DFT results

α-copper molybdate (#2), temperature: 300
functional: Boltzmann equation in the hybrid HSE06
remark: without scattering by spins
direction-averaged lattice thermal conductivity κ$_{lat}$ at 300 K from the HSE06 phonon BTE: 1.13 W/m·K
lattice thermal conductivity along the least conductive direction at 300 K (BTE, HSE06): 0.68 W/m·K
κ$_{L}$ anisotropy (max/min) at 300 K from the HSE06 phonon BTE: 2.41